Calculated properties

Q: What does optB88-vdW give for the monoclinic Mg3Rh2Zn4(001) surface in No. 12 (7.7-Å-thick slab)?
A: The electronic DOS in a window of about ±0.2 eV centered on the Fermi energy is 0.393 states/eV per atom.

Q: What does HSE06 give for cubic EuPd3 in No. 221?
A: The electronic DOS in a window of about ±0.2 eV centered on the Fermi energy is 0.523 states/eV per atom, the spin polarization ratio near the Fermi energy is 57.27 % and the max. atomic spin moment ms is 6.145 μB.

Task: estimate the r2SCAN result for hexagonal YbNiAl in No. 189 (remark: doubtful).
Answer: electronic DOS in a window of about ±0.2 eV centered on the Fermi energy 1.490 states/eV per atom

Task: estimate the r2SCAN+rVV10 result for the (110) surface of RuIr2NiAl4 in P4mm (8.4 Å film).
Answer: electronic DOS in a window of about ±0.2 eV centered on the Fermi energy 0.436 states/eV per atom

Q: What does mTASK give for tetragonal HfTiMoCu in No. 99?
A: The electronic DOS in a window of about ±0.2 eV centered on the Fermi energy is 0.807 states/eV per atom and the mean carrier speed at the Fermi energy is 4.044 10⁵ m/s.

Q: What does HSE06 give for the tetragonal YZr4N4(001) surface in No. 87 (9.1-Å-thick slab)?
A: The electronic DOS in a window of about ±0.2 eV centered on the Fermi energy is 0.410 states/eV per atom.

Task: estimate the r2SCAN result for the (010) surface of CrCoP in Pnma (3.5 Å film).
Answer: electronic DOS in a window of about ±0.2 eV centered on the Fermi energy 0.850 states/eV per atom, spin polarization ratio near the Fermi energy 13.49 % and max. atomic spin moment ms 2.988 μB

Task: estimate the BEEF-vdW result for the orthorhombic ScZrZn2(010) surface in No. 63 (14.0-Å-thick slab).
Answer: electronic DOS in a window of about ±0.2 eV centered on the Fermi energy 0.949 states/eV per atom